Calculated properties

* trigonal C3 Hf2 Zr1 [P-3m1]: r²SCAN reflectivity at 450 nm 39 %, reflectivity at 550 nm 43 %, reflectivity at 633 nm 46 %, reflectivity at 650 nm 46 %
* tetragonal Pd7 Sb2 Sn1 Te2 [I4/mmm]: r²SCAN real part of the dielectric constant at a wavelength of 633 nm -15, dielectric loss factor ε″ at 633 nm wavelength 21
* double perovskite Sr2LuReO6: r²SCAN NN Re–O separation 1.94 Å, NN Lu–O separation 2.16 Å, NN Sr–O separation 2.55 Å
* triclinic Cu2 Mn1 O6 Pa1 [P1]: r2SCAN+U shifted to the HSE06 gap real part of the refractive index at 589 nm with the electric field 46° off the a axis 2.31, real part of the refractive index at 589 nm with the electric field 7° off the b axis 2.50, refractive index n for 589 nm light polarised at 38° to the c axis 2.61
* orthorhombic Ga5 Ru3 Y2 [Ibam]: r²SCAN ΔH_f -0.6 eV atom⁻¹
* tetragonal Ca1 Co4 Sn6 [I-42m]: r²SCAN CIE L* 77, CIELAB red-green coordinate a* -1, CIELAB b* 1, C*_ab 1
* Fr2KPuBr6 [Fm-3m]: HSE calculated E_g 3.5 eV
* Sc3TlB [Pm-3m]: r²SCAN electronic density of states at the Fermi level N(E_F) 0.78 per eV per atom
* Ca3SbP [Pnma]: HSE calculated E_g 1.7 eV
* orthorhombic O2 Si1 [C2221]: r2SCAN shifted to the HSE06 gap E_onset (direct absorption, α = 1/μm) 9.20 eV, calculated absorption edge offset above E_g 1.71 eV, E_onset (direct absorption, α = 10/μm) 9.56 eV, direct-transition absorption coefficient α(589 nm) 0.00 per μm, maximum theoretical PV efficiency for a 0.5-micrometer-thick absorber (direct absorption only) 0.0 %
* tetragonal Au2 Ca1 Sn2 [P4/nmm]: r²SCAN hyperbolic bandwidth 0.00 eV, average interband dielectric loss factor ε″ over the 800–2500 nm band 29
* orthorhombic Ir1 Mg1 O4 [Pnc2]: r²SCAN ρλ along the worst axis 363 ×10⁻¹⁶ Ω m²
* monoclinic Ba1 Ge1 N1 [C2/m]: r²SCAN ρλ along the worst axis 385 ×10⁻¹⁶ Ω m²
* TiSbTe [Immm]: r²SCAN elastic tensor component C44 45.4 GPa, elastic tensor component C55 81.4 GPa, elastic tensor component C66 43.1 GPa
* tetragonal Mo2 Nb1 [I4/mmm]: r²SCAN (remark: metallic, and in good metals electrons carry most of the heat) κ_e at 300 K (Wiedemann–Franz, PBEsol) 160 W/(m·K), bulk-to-shear modulus ratio 2.35, longitudinal speed of sound 6.25 km s⁻¹, transverse sound velocity 3.25 km s⁻¹, v_m 3.64 km s⁻¹, Debye temperature 427 K, amorphous limit of the lattice thermal conductivity 1.1 W/(m·K)
* orthorhombic Si [Pbam]: r²SCAN electron effective mass along [001] 0.13 mₑ, electron mass parallel to the a-axis 1.4 mₑ, electron m* (∥ b) 3.0 mₑ [experiment: Si (phase not stated): electron mass = 0.19 m_e (smallest effective mass), electron mass = 0.19 m_e (lowest value of the anisotropic mass)]
* triclinic C20H32Ag2N6O6P2 [P-1]: r2SCAN+rVV10 elastic tensor component C11 55.6 GPa, elastic tensor component C12 17.2 GPa, elastic tensor component C13 18.1 GPa, elastic tensor component C22 33.1 GPa, elastic tensor component C23 16.5 GPa, elastic tensor component C33 19.4 GPa
* half-Heusler TaRhSn: r²SCAN number of 5d electrons per tantalum atom in filled states 3.8, band center ε_5d − E_VBM of occupied Ta states -1.88 eV, number of 4d electrons per rhodium atom in filled states 8.3, band center ε_4d − E_VBM of occupied Rh states -2.91 eV, number of 5s electrons per tin atom in filled states 1.3, band center ε_5s − E_VBM of occupied Sn states -7.61 eV
* orthorhombic Al1 Pb2 S5 Sn1 [Cmc21], 119Sn Mössbauer spectrum: r²SCAN δ(Sn) relative to CaSnO3 or SnO2 2.63 mm/s, quadrupole splitting ΔE_Q of Sn 0.14 mm/s, V_zz at the Sn nucleus -1.48 ×10²¹ V/m², asymmetry parameter of the electric field gradient at Sn 0.83
* Mg5Au2In2 [Cmce]: r²SCAN density of states at the Fermi energy including spin-orbit interaction 0.36 per eV per atom
* rhombohedral Cu15 Mn2 Sr2 [R-3m]: r²SCAN smallest manganese–manganese separation d_min 2.44 Å, smallest copper–copper separation d_min 2.48 Å, NN Sr–Cu separation 3.10 Å
* orthorhombic Ca3 In4 Pd4 [Immm]: r²SCAN number of 4d electrons per palladium atom in filled states 9.5, E_F-referenced center of mass of the occupied Pd 4d partial DOS -2.99 eV, number of 5s electrons per indium atom in filled states 1.3, E_F-referenced center of mass of the occupied In 5s partial DOS -5.62 eV, number of 5p electrons per indium atom in filled states 2.3, E_F-referenced center of mass of the occupied In 5p partial DOS -2.61 eV
* triclinic Bi4 O7 [P-1]: r²SCAN elastic tensor component C24 0.2 GPa, elastic tensor component C25 -2.5 GPa, elastic tensor component C26 -3.3 GPa, elastic tensor component C34 19.7 GPa, elastic tensor component C35 0.4 GPa, elastic tensor component C36 -9.2 GPa
* SrCaTiNbO6 [F-43m]: r2SCAN+U ΔH_f -3.3 eV atom⁻¹